Simulation summary

## CsAsSeS5 in Pnma
r2SCAN+rVV10 results
magnetization M: 0.00 μB/atom

## Mn2KN2 in I4/mmm
r²SCAN results
remark: the magnetic order is undecided
magnetization M: 0.00 μB/atom

## ScSbO4 in I4_1md
r²SCAN results
magnetization M: 0.00 μB/atom

## Dy2O3 in R-3c
r²SCAN results
remark: 4f moments left out
magnetization M: 0.00 μB/atom

## Sc3ReC4 in Immm
r²SCAN results
magnetization M: 0.00 μB/atom

## Mg4Cd4Zn7GeSe16 in I-4
r²SCAN results
magnetization M: 0.00 μB/atom

## SnMg15Te16 in I-43m
r²SCAN results
magnetization M: 0.00 μB/atom

## In2CuPS2 in I-4m2
HSE results
magnetization M: 0.00 μB/atom

## Ag3CuIn2S6O24 in P-1
r2SCANh results
remark: the magnetic order is undecided
magnetization M: 0.06 μB/atom

## MgCu2GeO4 in P2/m
HSE results
magnetization M: 0.00 μB/atom

## Cd2HgTeSe2 in Cmc2_1
r2SCAN+rVV10 results
magnetization M: 0.00 μB/atom

## Al2Co3Ge4 in P-3m1
r²SCAN results
magnetization M: 0.00 μB/atom

## Ni12Ge3Te2 in I-4m2
r2SCAN+rVV10 results
magnetization M: 0.00 μB/atom

## KLa3Hf4Sb2Te2O24 in P-3
r²SCAN results
magnetization M: 0.00 μB/atom

## W3Nd2O12 in C2/c
HSE results
remark: 4f moments left out
magnetization M: 0.00 μB/atom

## Fe2ZnO4 in R-3
r2SCAN+U results
magnetization M: 0.00 μB/atom